Sb3 Zr5 (space group P6_3/mcm, no. 193), neutral Sb_i, simulation box of 48 atoms by LDA → electronic density of states near the Fermi level (within about 0.4 eV) 0.761 states/eV per atom
Ni4 P2 Sr1 (space group P4_2/mnm, no. 136), (001) face, 5.2-Å-thick slab by PBEsol → γ_surf 1.5 J/m^2
Cr1 N7 Zr6 (space group R-3m, no. 166), neutral Cr_Zr (site 3 of 3), simulation box of 42 atoms by PBEsol+DMFT → largest lasting magnetic moment of any d shell in the paramagnetic regime 2.580 μ_B, largest unscreened (instantaneous) d-shell local moment 2.849 μ_B
Al1 Ir2 Zn1 (space group Fm-3m, no. 225), (110) face, 12.7-Å-thick slab by LDA (remark: doubtful: it includes the strain energy of another functional's geometry) → γ_surf 2.5 J/m^2